## BaSbO3 [P-1]
SevenNet-l3i5 (machine-learned potential) results
formation energy: -2.03 eV/atom

## tetragonal Sc3IrRuTl [I4/mmm]
LDA results
formation energy: -0.73 eV/atom

## Ba4Mg2BiAsSb2 [Pm]
PET-MAD-S 1.6 (machine-learned potential) results
formation energy: -1.11 eV/atom

## orthorhombic HgMg4Se4Te [Imm2]
r²SCAN results
formation energy: -1.13 eV/atom

## hexagonal Zr2NbN [P6_3/mmc]
GGA-PBEsol results
formation energy: -0.84 eV/atom

## tetragonal ScAlN2 [P4/nmm]
vdW-DF results
remark: doubtful: it includes the strain energy of another functional's geometry
formation energy: -1.73 eV/atom

## rhombohedral BaPbF6 [R-3]
LAK results
remark: doubtful: it includes the strain energy of another functional's geometry
formation energy: -3.09 eV/atom

## hexagonal BaAu3B2 [P6/mmm]
LDA results
remark: doubtful: it includes the strain energy of another functional's geometry
formation energy: 0.14 eV/atom

## monoclinic MgPb2SnTe4 [P2/m]
optB86b-vdW results
remark: doubtful: it includes the strain energy of another functional's geometry
formation energy: -0.48 eV/atom

## triclinic Ba2Te3S [P1]
WC results
remark: doubtful: it includes the strain energy of another functional's geometry
formation energy: -1.20 eV/atom

## orthorhombic TiRuW2N4 [Pmm2]
rSCAN results
remark: doubtful: it includes the strain energy of another functional's geometry
formation energy: -0.53 eV/atom

## tetragonal V2Ni4Al3Ga3 [I4/mmm]
rVV10 results
formation energy: -0.38 eV/atom